DFT results

bare Rh(111), reaction Ru(tmm)(CO)3 → C7H5O3Ru* + H* (by C-H scission; Ru(tmm)(CO)3 = tricarbonyl(trimethylenemethane)ruthenium) at a full inhibitor layer of aniline (bound by aniline → C6H6N* + ½ H2; 3.0 per nm²), less one molecule per cell,, 0.99 nm² cell by r2SCAN+rVV10 (remark: r2SCAN+rVV10's magnetism here may be an artefact) -> qB(reacting Rh, TS) from Bader charge analysis 0.06 e, qB(reacting C, TS) from Bader charge analysis -0.27 e, qB(reacting H, TS) from Bader charge analysis 0.01 e